Computed values

SrLa5Au6 (Cmmm), (010) surface, 7.9 Å film | HISS | DOS within ~0.2 eV of E_F 0.700 states/eV per atom
PtPd4Cu4(001) surface (I4/mmm), d_slab = 5.6 Å | r²SCAN | DOS within ~0.2 eV of E_F 0.756 states/eV per atom
Mn3Zn2Ga2(100) surface (C2/m), d_slab = 13.4 Å | HSE | DOS within ~0.2 eV of E_F 0.344 states/eV per atom | degree of spin polarisation around E_F -25.04 % | largest atomic spin magnetic moment 3.965 μB
V2MoAu(110) surface (P4/mmm), d_slab = 11.0 Å | vdW-DF3-opt1 | DOS within ~0.2 eV of E_F 1.132 states/eV per atom
PtAl, thin (110)-oriented layer, approximately 9 Å thick | DFT-LDA | DOS within ~0.2 eV of E_F 0.394 states/eV per atom
IrCoGe4(101) surface (P4/mmm), d_slab = 13.3 Å | HSE | DOS within ~0.2 eV of E_F 0.320 states/eV per atom
Sr3Au2Sn (P4/mmm) | r2SCAN+SOC | DOS within ~0.2 eV of E_F 0.547 states/eV per atom
ScHfGe4(010) surface (Amm2), d_slab = 3.8 Å | GGA-PBEsol | DOS within ~0.2 eV of E_F 0.406 states/eV per atom
CrRh(100) surface (Cmmm), d_slab = 8.6 Å | GGA-PBEsol | DOS within ~0.2 eV of E_F 1.420 states/eV per atom
MgAuAg3(110) surface (Cmcm), d_slab = 7.9 Å | r²SCAN | DOS within ~0.2 eV of E_F 0.292 states/eV per atom
Cu2SnP2 (P-3m1), (10-11) surface, 11.8 Å film | GGA-PBEsol | DOS within ~0.2 eV of E_F 0.427 states/eV per atom
HfIrGe (Pnma), (100) surface, 12.9 Å film | HSEsol | DOS within ~0.2 eV of E_F 0.242 states/eV per atom
VCr4Al, (101) film, about 8 Å thick, with Fe for the outermost Cr | WC (remark: doubtful) | DOS within ~0.2 eV of E_F 0.931 states/eV per atom | degree of spin polarisation around E_F -4.39 % | largest atomic spin magnetic moment 2.357 μB
RhPt8Al2(100) surface (C2/m), d_slab = 13.3 Å | HSE | DOS within ~0.2 eV of E_F 0.599 states/eV per atom
ScHfZn2 (Fm-3m) | GGA-PBEsol | DOS within ~0.2 eV of E_F 0.907 states/eV per atom | mean Fermi speed 2.535 10⁵ m/s | VRH shear modulus G 48.98 GPa | E_VRH 127.0 GPa | elastic stiffness c11 134.2 GPa | elastic stiffness c12 88.77 GPa
Ti4C2PSe (P-6m2) | HSE | DOS within ~0.2 eV of E_F 0.297 states/eV per atom
Sr2Pd2In3(001) surface (C2/m), d_slab = 20.9 Å | r²SCAN | DOS within ~0.2 eV of E_F 0.487 states/eV per atom
La2Pt6Zn, thin (0001)-oriented layer, thickness t ≈ 12 Å (ordered-cell indices), Ni substitution at the outermost Pt sites | mBEEF | DOS within ~0.2 eV of E_F 0.335 states/eV per atom
TaCoNiSi3(11-20) surface (R3m), d_slab = 3.9 Å | HSE | DOS within ~0.2 eV of E_F 0.337 states/eV per atom
Fe2PtPd (P4/mmm) | PBEsol+SOC | DOS within ~0.2 eV of E_F 0.645 states/eV per atom | largest atomic spin magnetic moment 2.886 μB | magnitude of the largest atomic orbital magnetic moment 0.066 μB
LaPd2GaGe(100) surface (P4/nmm), d_slab = 4.3 Å | HSE | DOS within ~0.2 eV of E_F 0.506 states/eV per atom
Sr4RhAg, (010) film, about 14 Å thick (on the ordered crystal's own axes), with Ca for the outermost Sr | HSEsol | DOS within ~0.2 eV of E_F 0.549 states/eV per atom
Zr3PdZn2(101) surface (P4/mmm), d_slab = 12.5 Å | HSE | DOS within ~0.2 eV of E_F 0.527 states/eV per atom
Cu3Sn (P6_3/mmc) | r2SCAN+SOC | DOS within ~0.2 eV of E_F 0.250 states/eV per atom
Y2SiSe (R-3m) | HSE | DOS within ~0.2 eV of E_F 0.132 states/eV per atom
Hf2TiNbN4(100) surface (I-4m2), d_slab = 8.8 Å | r²SCAN | DOS within ~0.2 eV of E_F 0.375 states/eV per atom
LaRuFeSi2 (I-4m2) | HSE | DOS within ~0.2 eV of E_F 0.324 states/eV per atom
In5As2Sb3 (C2/m), (100) surface, 11.9 Å film | HSE (remark: doubtful: the cells may differ in a second way, such as a distortion that only some of them made, so their differences needn't come from the stated change) | DOS within ~0.2 eV of E_F 0.268 states/eV per atom
Sc4HfAl2(0001) surface (R-3m), d_slab = 21.8 Å | HSE | DOS within ~0.2 eV of E_F 0.765 states/eV per atom
Rh3Pt7 (C2/m), (100) surface, 6.9 Å film | SOGGA (remark: doubtful) | DOS within ~0.2 eV of E_F 1.895 states/eV per atom
Ni4Zn, thin (110)-oriented layer, around 12 Å thick, {210} surface in the parent cubic setting | HISS | DOS within ~0.2 eV of E_F 0.193 states/eV per atom | degree of spin polarisation around E_F 15.99 % | largest atomic spin magnetic moment 0.982 μB
Nb5Sn(100) surface (Cmmm), d_slab = 6.9 Å | HSE | DOS within ~0.2 eV of E_F 0.778 states/eV per atom